DFT results

Sr-Mn-Pt-Sn compound Sr$_2$MnPt$_3$Sn$_4$ [P$\bar{4}$m2] / r²SCAN / states at the Fermi level: 0.41 per eV per atom
Th-In compound ThIn [Pbcm] / r²SCAN / states at the Fermi level: 0.82 per eV per atom